First-principles data

a-HfO2 (6.7 OH/nm²), tetrakis(dimethylamido)hafnium adsorbed on a full inhibitor layer of FC6H4NH2 (bound by FC6H4NH2 + OH* → C6H5NF* + H2O; 3.3 per nm²), less one molecule per cell,, slab cell with a surface area of 1.19 nm² | r2SCAN+rVV10 (remark: one patch of a glass that a learned potential made) | shortest distance from the molecule's H to the surface's Hf 2.82 angstrom | elevation of the precursor's Hf above the highest non-hydrogen atom of the undisturbed layer -1.1 angstrom | q_Bader of the adsorbed molecule 0.02 e
TiN(111), with a full layer of O in the places of the next N, and H on one O in three, carrying the product of O-H* + Ru(acac)2(CO)2 → O-Ru(acac)(CO)2* + Hacac, H2 adsorbed, slab cell with a surface area of 1.62 nm² | r2SCAN+rVV10 (remark: the precursor's own reaction is doubtful) | adsorption-induced change in cell dipole moment, positive with the positive end outward 0.03 e Å | adsorption-induced change in work function, ΔW -0.03 eV | zero-point energy correction to the adsorption energy 0.04 eV | molar entropy of adsorption (harmonic) at 250 °C and 1 bar -70 J/(mol K)
low-cristobalite SiO2(101) carrying 4.9 single (non-geminal) silanols per nm², reaction O-H* + Ru(PhEt)(Et-chd) → O-Ru(PhEt)(Et-chd·H)* (Ru(PhEt)(Et-chd) = (1-ethyl-1,4-cyclohexadiene)(ethylbenzene)ruthenium), in-plane cell area 1.63 nm², pressure of the gas 10 Pa | transition-state theory on rev-vdW-DF2//r2SCAN+rVV10 (remark: this method missed its lab check on sticking probabilities; a lower path may exist; the product can fall back, so it assumes a further step that takes 1 s) | log10 of the net rate per site in s⁻¹ at 150 °C, ignoring competing reactions -12.6 | log10 of the net rate per site in s⁻¹ at 250 °C, ignoring competing reactions -13.2 | log10 of the net rate per site in s⁻¹ at 350 °C, ignoring competing reactions -13.6 | log10 of the net rate per site in s⁻¹ at 450 °C, ignoring competing reactions -13.9
bare (110) face of tungsten, dimethylbis(methylcyclopentadienyl)hafnium adsorbed on a full inhibitor layer of acetylacetone (enol) (bound by Hacac → C5H7O2* + ½ H2; 2.7 per nm²), slab cell with a surface area of 1.48 nm² | r2SCAN+rVV10 (remark: not checked against measurements) | molecular ΔE_ads (negative for binding) -0.70 eV
bare Ru(0001), reaction Rh(acac)3 → C15H20O6Rh* + H* (by C-H scission; Rh(acac)3 = tris(acetylacetonato)rhodium) at a full inhibitor layer of aniline (bound by aniline → C6H6N* + ½ H2; 1.9 per nm²), less one molecule per cell,, 1.57 nm² cell | r2SCAN+rVV10 (remark: not checked against measurements) | apparent barrier (transition state vs. separated reactants) -1.62 eV | activation barrier from the adsorbed state 0.26 eV | ΔE_TS = E_TS(with inhibitor) − E_TS(without inhibitor), best site on each surface 1.82 eV | energy change of reaction from isolated reactants to adsorbed products -2.20 eV